Simulation summary

At the RPBE against the same structure level, cubic NiIrZn₂ (Fm3̄m) (compare: structure) shows an energy in RPBE above the lower structure in its try's report of 12 meV per atom.